First-principles data

| Compound | Symmetry | Theory | Average volume per atom [Å³ per atom] |
|---|---|---|---|
| ScGaN2 | R-3m, No. 166 | DFT (LDA) | 10.0 |